Calculated properties

Formula	Space group	Theory	Remark	Polycrystalline longitudinal sound velocity [km s⁻¹]	Polycrystalline shear wave velocity [km s⁻¹]	Debye temperature from elastic constants [K]
potassium sodium tantalum oxide KNaTa$_{2}$O$_{6}$	No. 225	MACE-MPA-0+D3(BJ) (machine-learned potential)	-	7.005	4.030	571.5
magnesium copper silver antimonide Mg$_{4}$CuAg$_{3}$Sb$_{4}$	No. 215	PBEsol	-	4.079	2.023	241.9
MnCo4Cd2In	Pmmm	PBEsol	-	4.666	2.298	321.7
Rh-Ga-Sn compound Rh$_{6}$GaSn	No. 65	PBEsol	-	5.594	2.858	393.3
Si$_{2}$GeGa	No. 8	PBEsol	-	4.741	2.805	348.2
Zr-Ru-Fe-Sn compound ZrRuFeSn	No. 216	MACE-MPA-0 (machine-learned potential)	-	5.599	3.030	397.7
strontium mercury fluoride Sr$_{3}$HgF$_{8}$	No. 221	PBEsol	-	4.602	2.226	298.4
In2MnMgF6	Fm-3m	MACE-MPA-0 (machine-learned potential)	-	4.672	2.442	328.0
monoclinic InGaAl2Sb3As	Cm	PBEsol	-	4.335	2.425	263.0
Mn-Ru compound Mn$_{5}$Ru	No. 65	r²SCAN	doubtful: it relaxed to a cell whose proportions differ from the given one's by over 8%	5.109	3.060	423.0
scandium nickel antimonide ScNi$_{4}$Sb	No. 216	PBEsol	-	5.511	2.816	397.5
Zn$_{3}$Ga$_{3}$SbAs$_{2}$S$_{3}$	No. 8	PBEsol	-	4.872	2.733	323.2
V4N	Cmmm	PBEsol	doubtful: it relaxed to a cell whose proportions differ from the given one's by over 8%	7.853	4.216	621.5
ZrTiFe4	F-43m	SevenNet-0 (machine-learned potential)	-	5.620	2.693	375.6
potassium palladium hydride KPd$_{2}$H	No. 227	MACE-MPA-0 (machine-learned potential)	-	3.749	1.676	215.8
Ba$_{2}$AlAsO$_{6}$	No. 225	SevenNet-0 (machine-learned potential)	-	5.884	2.699	390.7
Sr-Au-Zn-Sn compound SrAuZn$_{2}$Sn	No. 44	PBEsol	-	3.491	1.782	212.8
copper manganese indium telluride CuMn$_{2}$InTe$_{4}$	No. 121	PBEsol	-	3.394	1.601	174.4
scandium gallium oxide Sc$_{3}$GaO	No. 221	PET-OMAD-S (machine-learned potential)	-	6.444	3.714	488.4
Hf-Zr-Au-Sn compound Hf$_{3}$Zr$_{3}$AuSn	No. 146	PBEsol	-	4.352	2.450	296.5
Al$_{5}$As$_{2}$Sb$_{3}$	No. 44	PBEsol	-	5.024	2.822	313.6
sodium palladium hydride NaPd$_{2}$H	No. 227	PBEsol	-	3.959	1.552	209.6
CsRb$_{3}$Na$_{4}$Se$_{2}$Te$_{2}$	No. 107	PBEsol	-	2.943	1.633	167.2
InCdBiBr5Cl	P1	PBEsol	-	2.228	1.065	109.8